First-principles data

an O vacancy with added Cl near the interface of amorphous HfO2 on amorphous SiO2, 0.3 Å into the amorphous HfO2 from interface 1 | r²SCAN (remark: one site in one model; shallow levels aren't counted) | stable charge state q at E$_F$ = E$_V$ (amorphous HfO$_2$) 1 e | equilibrium charge state at E$_F$ = E$_C$ in a-HfO$_2$ -1 e
an O vacancy near the interface of amorphous HfO2 on amorphous Al2O3, 0.1 Å into the amorphous Al2O3 from interface 1, at a site bonded to 1 Al + 2 Hf | HISS (remark: one site in one model; shallow levels aren't counted; the defect moves or rebonds away from this site; a lower structure may be missing) | stable charge state q at E$_F$ = E$_V$ (amorphous HfO$_2$) 2 e | equilibrium charge state at E$_F$ = E$_C$ in a-HfO$_2$ -2 e